crystal  space group  case  functional  remark  result
Mg3Y3PdGa2  P31m, No. 157  neutral Y self-interstitial (Y_i), 27-atom cell  r2SCAN+SOC  doubtful: a label or description may not fit the structure that was computed  mean density of states in a window of roughly ±0.4 eV centred on EF 0.502 states/eV per atom
Hf9In2Al  P4/mmm, No. 123  neutral H interstitial defect (H_i), 24-atom cell, from the pure elements  OFR2  doubtful: it includes the strain energy of another functional's geometry  defect formation enthalpy ΔHf -0.7 eV
NpAs2  P4/nmm  (100) surface, 7.8 Å film  PET-OMat-S (machine-learned potential)  -  E_surf 1.2 J m-2
RbScCr2O8  C2/m, No. 12  neutral Cr self-interstitial (Cr_i), 36-atom cell, from the pure elements  DFT (PBEsol)  -  defect formation enthalpy ΔHf 0.9 eV
Ni3AuSb8  R-3, No. 148  neutral Sb antisite on the Au site (SbAu), 48-atom cell  r2SCAN meta-GGA  -  mean radial displacement of the defect's first coordination shell (positive outward) 0.171 Å; maximum atomic displacement in the host lattice 0.172 Å
FrK2NbO4  I-42m, No. 121  -  vdW-DF-cx  -  reciprocal of the direction-averaged inverse hole effective mass 2.680 m₀
Mg2In3GaO8  R-3m, No. 166  Pb substituting for In (PbIn), 1 in 12  r2SCAN+rVV10  -  M_tot per cell 0.926 μ_B; largest local magnetic moment (spin contribution) 0.173 μ_B
(110) Sc8C2N3 surface  C2/m, No. 12  11.0 Å film  HSE06 hybrid DFT  -  mean density of states in a window of roughly ±0.2 eV centred on EF 0.552 states/eV per atom
(001) Y2NiSi2 surface  C2/m, No. 12  8.8 Å film  HSE06 hybrid DFT  -  vacuum work function 3.1 eV
Ca2AgN  Cmcm, No. 63  -  PET-MAD-S 1.6 (machine-learned potential)  -  cell volume per atom 20 Å³ per atom
(100) CsGaBr4 surface  Pnma, No. 62  12.2 Å film  HSE06 hybrid DFT  -  theoretical band gap 4.9 eV
CuSn4  Ccce, No. 68  -  r2SCAN meta-GGA  -  density ρ 7.456 g/cm³; average nearest-neighbour interatomic distance 2.776 Å; a-axis lattice constant 6.319 Å; lattice parameter b 12.01 Å; length of lattice vector c 6.319 Å; mean nearest-neighbour (NN) distance of copper for a coordination number of 8 2.780 Å